Calculated properties

Q: What does r2SCAN meta-GGA give for Cl-for-Si substitution at the CSL interface of tetragonal MoSi₂(110) and TiN(111) (N-terminated) (A = 0.71 nm² per solute, coincidence lattice of 4:9 surface meshes, azimuthal rotation 0.1°, TiN strained by 0.9% and 0.6%) (remark: not checked against measurements; an idealized interface, with no sites tried inside the TiN; the fracture surfaces are metastable)?
A: The free-surface segregation energy from a substitutional site in bulk MoSi2 (negative if bound) (solute on the TiN fracture surface) is -4.04 eV.

Q: What does r2SCAN meta-GGA give for Sb substituting for Si at the coincidence interface of tetragonal MoSi2(110) with Si-terminated 3C-SiC(111) (A = 0.71 nm² per solute, coincidence lattice of 4:9 surface meshes, azimuthal rotation 0.1°, SiC strained by -2% and -2.3%) (remark: not checked against measurements; an idealized interface, with no sites tried inside the SiC)?
A: The free-surface segregation energy from a substitutional site in bulk MoSi2 (negative if bound) (solute on the MoSi2 fracture surface) is -2.50 eV.